DFT results

PBEsol gives the band of the antisymmetric N-H stretch of weakly hydrogen-bonded NH2 bonded to Si (2 modes per cell) at the reacting site after the step N-H* + HfCl4 → N-HfCl3* + HCl on α-cristobalite SiO$_{2}$(101) surface with 4.9 NH$_{2}$/nm² (cell area 1.6 nm²) (remark: not checked against measurements; one of several forms of this termination; the product may have lower forms; rough, from few k-points) a per-cell infrared absorption intensity summed over x and y in the surface plane of 120 km/mol.
r²SCAN+rVV10 predicts that the band of the scissor of NH2 bonded to Si (2 modes per cell) at the reacting site after the step N-H* + Ru(EtCp)(dmpd) → N-Ru(EtCp)* + Hdmpd (dmpd = 2,4-dimethylpentadienyl) on β-Si3N4(0001) with 6.0 NH2 and 6.0 NH per nm² (1.5 nm² cell) (remark: not checked against measurements; the product may have lower forms) has an IR intensity per cell with the field normal to the surface of 11 km/mol.
PBEsol predicts that the band of the Al-O stretch of OH bonded to two Al (3 modes per cell) at the reacting site after the step O-SiMe3* + Al2Me6 → O-Al2Me5* + SiMe4 (earlier: SiMe3(NMe2) binds at O-H and loses NMe2 as HNMe2) on hydroxylated alpha-Al$_{2}$O$_{3}$ (0001) carrying 15.3 × 10¹⁴ bridging OH/cm² (cell area 1.4 nm²) (remark: not checked against measurements; the product may have lower forms; less sure, as it couples to atoms that were held) has an IR intensity per cell with the field normal to the surface of 50 km/mol.
rev-vdW-DF2 gives the band of the C-C stretch of CH3 bonded to C (one mode per cell) at the reacting site after the step O-H* + ZnEt2 → O-ZnEt* + C2H6 on hydroxylated monoclinic HfO$_{2}$($\bar{1}$11) slab carrying 2.3 bridging and 2.3 terminal OH groups per square nanometer (cell area 1.3 nm²) (remark: not checked against measurements; the product may have lower forms) an IR intensity per cell with the field normal to the surface of 0.0 km/mol.
r²SCAN+rVV10 gives the band of the O-H stretch of OH bonded to Ga (one mode per cell) at the reacting site before the step O-ZrCl3* + H2O → O-ZrCl2(OH)* + HCl (earlier: ZrCl4 binds at O-H and loses Cl as HCl) on amorphous InGaZnO4 with 6.9 OH per nm² (1.2 nm² cell) (remark: not checked against measurements; one small patch, and a learned potential made the glass; other bonds also changed, which the equation doesn't show) an IR intensity per cell with the field normal to the surface of 12 km/mol.
r²SCAN+rVV10 predicts that the band of the scissor of SiH2 bonded to two Ge (one mode per cell) at the reacting site before the step SiH2* → Si* + H2(g) (bridging the two atoms of one dimer (Ge and Ge)) on otherwise H-covered Si(001)-2×1, with its top layer of Ge (2.4 nm² cell) (remark: not checked against measurements) has an IR intensity per cell with the field normal to the surface of 63 km/mol.
r²SCAN+rVV10 predicts that the band of the in-plane vibration of H bonded to three Rh (mixed with the up-and-down vibration of H bonded to three Rh; the higher in wavenumber of 2 such; one mode per cell) at the reacting site after the step SiH2Cl* → SiH2* + Cl* (earlier: SiH2Cl2 dissociates at its bond to Cl) on bare Rh(111) surface (cell area 1.0 nm²) (remark: not checked against measurements; the product may have lower forms) has an IR intensity per cell with the field normal to the surface of 0.5 km/mol.